Calculated properties

Task: estimate the PBEsol result for the band of the scissor of NH2 bonded to Si (4 modes per cell) at the reacting site before the step N-H* + Hf(NMe2)4 → N-Hf(NMe2)3* + HNMe2 on (10-10)-oriented β-Si3N4 with 4.5 NH2 and 4.5 NH surface species per nm² (computational cell 1.3 nm² in area) (remark: such values missed their lab check in r2SCAN+rVV10).
Answer: intensity-weighted harmonic frequency ΣI_iω_i/ΣI_i 1517 cm^-1

Q: What does rev-vdW-DF2 give for the band of the antisymmetric deformation of CH3 bonded to N (2 modes per cell) at the reacting site after the step O-H* + (O)2Hf(NEtMe)2* → (O)3Hf(NEtMe)* + HNEtMe (earlier: Hf(NEtMe)4 binds at O-H and loses NEtMe as HNEtMe, then the grafted group loses NEtMe as HNEtMe to another O-H) on amorphous SiO2 with 4.1 OH per nm² (1.5 nm² cell) (remark: such values missed their lab check in r2SCAN+rVV10; one small patch, and a learned potential made the glass; the product may have lower forms)?
A: The intensity-weighted harmonic frequency ΣI_iω_i/ΣI_i is 1445 cm^-1.

Task: estimate the r²SCAN+rVV10 result for the band of the skeletal bend at CH bonded to two C and Si (mixed with the Si-C stretch of CH bonded to two C and Si; bend of CH bonded to two C; the lower in wavenumber of 2 such; one mode per cell) at the reacting site after the step Si-H* + CoCp2 → Si-C5H5* + CoH(C5H5) on dimerized Si(100) slab (2×1 reconstruction, one terminal H per dimer atom) (computational cell 1.2 nm² in area) (remark: the product may have lower forms).
Answer: harm. freq. 696 cm^-1

Task: estimate the rev-vdW-DF2 result for the band of the symmetric N-C stretch of CH3 bonded to N (one mode per cell) at the reacting site before the step SiMe3* → SiMe2* + Me* (earlier: SiMe3(NMe2) dissociates at its bond to NMe2) on pristine Ru(0001) (computational cell 1.0 nm² in area) (remark: such values missed their lab check in r2SCAN+rVV10).
Answer: harm. freq. 902 cm^-1

Q: What does r²SCAN+rVV10 give for the band of the wag of SiH2 bonded to N and O (mixed with the scissor of SiH2 bonded to N and O; one mode per cell) at the reacting site before the step O-SiH2(NEt2)* + H2O → O-SiH2(OH)* + HNEt2 (earlier: SiH2(NEt2)2 binds at O-H and loses NEt2 as HNEt2) on a-InGaZnO4 with 6.9 surface OH sites per nm² (computational cell 1.2 nm² in area) (remark: such values missed their lab check in r2SCAN+rVV10; one small patch, and a learned potential made the glass)?
A: The harm. freq. is 960 cm^-1 and the harmonic vibrational frequency upon H-to-D isotopic substitution is 708 cm^-1.

Task: estimate the rev-vdW-DF2 result for the band of the C-H stretch of CH3 bonded to Ga and Mo (the lower in wavenumber of 2 such; one mode per cell) at the reacting site after the step GaMe3 → GaMe2* + Me* on pristine Mo(110) (computational cell 1.1 nm² in area) (remark: such values missed their lab check in r2SCAN+rVV10; the product may have lower forms).
Answer: harm. freq. 2755 cm^-1

Task: estimate the r²SCAN+rVV10 result for the band of the O-H stretch of hydrogen-bonded OH bonded to two Hf (the higher in wavenumber of 2 such; one mode per cell) at the reacting site after the step O-H* + MoF6 → O-MoF5* + HF on hydroxylated monoclinic HfO2(-111) slab carrying 2.3 bridging and 2.3 terminal OH groups per square nanometer (computational cell 1.3 nm² in area) (remark: such values missed their lab check in r2SCAN+rVV10; other bonds also changed, which the equation doesn't show; the product may have lower forms).
Answer: harm. freq. 3748 cm^-1 and harmonic vibrational frequency upon H-to-D isotopic substitution 2729 cm^-1